Computed values

Sr3CaNi4C4 [I-42m] by DFT-HSE06 → DOS near E_F (about ±0.4 eV) 0.324 states/eV per atom, highest zone-center phonon frequency of the computed cell 768.2 cm-1, formation energy referenced to the P42/mmc phases of CaNiC and SrNiC 4.313 meV per atom